Simulation summary

crystal	symmetry	system	functional	remark	planar fault energy [mJ/m²]
BN	F-43m	shifted antiphase boundary on (110), after sliding sideways from the ideal structure	HSE06 on r2SCAN geometries	not checked against measurements	2969